First-principles data

## amorphous 2:2:1 indium-gallium-zinc oxide, O atom (bonded to 1 In, 1 Ga and 1 Zn; 3.80 Å from the defect) at interstitial H (charge -1; as a hydroxyl; nearest metals Ga at 2.4 Å, In at 2.6 Å, In at 2.6 Å, In at 2.6 Å and In at 2.9 Å)
r2SCAN meta-GGA results
remark: not checked against measurements; a learned potential made the glass; it may ionize in a larger cell; metals trap two of the electrons, and in HSE06 such forms are almost never as stable as charge +1; without the cell's charged background, about 0.2 eV higher per unit of positive charge; with the core hole its sign may differ
ΔEB(O 1s, initial state) with respect to the pristine-film O average: -0.05 eV
initial-state contribution to the O 1s binding energy shift, referenced to the same atom with no defect present: -0.02 eV

## amorphous InGaZnO4, O atom (bonded to 1 In, 1 Ga and 1 Zn; 2.29 Å from the defect) at interstitial H (charge -1; as a hydroxyl; nearest metals Ga at 2.5 Å, Ga at 2.7 Å, In at 2.7 Å, Zn at 2.7 Å and Ga at 2.8 Å)
r2SCAN meta-GGA results
remark: not checked against measurements; a learned potential made the glass; it may ionize in a larger cell; metals trap two of the electrons, and in HSE06 such forms are almost never as stable as charge +1; includes a lasting rearrangement of the glass; without the cell's charged background, about 0.2 eV higher per unit of positive charge; with the core hole its sign may differ
ΔEB(O 1s, initial state) with respect to the pristine-film O average: 0.00 eV
initial-state contribution to the O 1s binding energy shift, referenced to the same atom with no defect present: -0.04 eV

## amorphous In-Ga-Zn oxide (In:Ga:Zn = 4:2:3), O atom (bonded to 4 In; 3.72 Å from the defect) at interstitial H (charge -1; as a hydroxyl; nearest metals Ga at 2.4 Å, Zn at 2.5 Å, Ga at 2.8 Å, Ga at 2.9 Å and In at 3.0 Å)
r2SCAN meta-GGA results
remark: not checked against measurements; a learned potential made the glass; it may ionize in a larger cell; metals trap two of the electrons, and in HSE06 such forms are almost never as stable as charge +1; includes a lasting rearrangement of the glass; without the cell's charged background, about 0.2 eV higher per unit of positive charge; with the core hole its sign may differ
ΔEB(O 1s, initial state) with respect to the pristine-film O average: 0.30 eV
initial-state contribution to the O 1s binding energy shift, referenced to the same atom with no defect present: -0.04 eV

## In₂O₃ with an amorphous structure, O atom (bonded to 4 In; 1.93 Å from the defect) at interstitial H (charge +1; as a hydroxyl; nearest metals In at 2.5 Å, In at 2.5 Å, In at 2.6 Å, In at 2.7 Å and In at 2.8 Å)
r2SCAN meta-GGA results
remark: not checked against measurements; a learned potential made the glass; without the cell's charged background, about 0.2 eV higher per unit of positive charge; with the core hole its sign may differ
ΔEB(O 1s, initial state) with respect to the pristine-film O average: 0.33 eV
initial-state contribution to the O 1s binding energy shift, referenced to the same atom with no defect present: 0.14 eV

## amorphous In-Ga-Zn oxide (In:Ga:Zn = 1:1:4), O atom (bonded to 1 Ga and 2 Zn; 3.93 Å from the defect) at an O vacancy (charge 0; the missing O was bonded to 4 Zn; nearest metals Zn at 1.7 Å, Zn at 1.9 Å, Zn at 1.9 Å, Zn at 3.0 Å and In at 3.4 Å)
r2SCAN meta-GGA results
remark: not checked against measurements; a learned potential made the glass; with the core hole its sign may differ
ΔEB(O 1s, initial state) with respect to the pristine-film O average: 0.07 eV
initial-state contribution to the O 1s binding energy shift, referenced to the same atom with no defect present: 0.10 eV

## amorphous In-Ga-Zn oxide (In:Ga:Zn = 1:3:6), O atom (neighbours Ga at 1.79 Å (which has 4 O), Zn at 1.93 Å (4 O), Zn at 1.99 Å (4 O); 3.57 Å from the defect) at an O vacancy holding one H (charge +1; as H on metal; the missing O was bonded to 1 In, 2 Ga and 1 Zn; nearest metals Ga at 1.8 Å, Zn at 1.9 Å, In at 2.6 Å, Ga at 2.9 Å and Ga at 3.3 Å)
r2SCAN meta-GGA results
remark: not checked against measurements; a learned potential made the glass; includes a lasting rearrangement of the glass; without the cell's charged background, about 0.2 eV higher per unit of positive charge; with the core hole its sign may differ
ΔEB(O 1s, initial state) with respect to the pristine-film O average: -0.60 eV
initial-state contribution to the O 1s binding energy shift, referenced to the same atom with no defect present: -0.92 eV

## amorphous In-Ga-Zn oxide (In:Ga:Zn = 3:1:2), O atom (bonded to 1 In, 1 Ga and 1 Zn; 2.50 Å from the defect) at interstitial H (charge +1; as a hydroxyl; nearest metals Zn at 2.2 Å, Ga at 2.5 Å, In at 2.6 Å, In at 2.9 Å and In at 2.9 Å)
r2SCAN meta-GGA results
remark: not checked against measurements; a learned potential made the glass; without the cell's charged background, about 0.2 eV higher per unit of positive charge; with the core hole its sign may differ
ΔEB(O 1s, initial state) with respect to the pristine-film O average: -0.31 eV
initial-state contribution to the O 1s binding energy shift, referenced to the same atom with no defect present: -0.02 eV

## amorphous In-Ga oxide (In:Ga = 1:5), O atom (bonded to 3 Ga; 3.26 Å from the defect) at an O vacancy (charge 0; the missing O was bonded to 1 In and 2 Ga; nearest metals In at 1.5 Å, Ga at 1.8 Å, Ga at 2.5 Å, Ga at 3.4 Å and Ga at 3.7 Å)
r2SCAN meta-GGA results
remark: not checked against measurements; a learned potential made the glass; with the core hole its sign may differ
ΔEB(O 1s, initial state) with respect to the pristine-film O average: -0.35 eV
initial-state contribution to the O 1s binding energy shift, referenced to the same atom with no defect present: -0.10 eV